tetragonal Rb3WO4F (space group I4/mcm, tetragonal) / PBEsol (remark: without LO-TO splitting) / top optical phonon: 929 cm⁻¹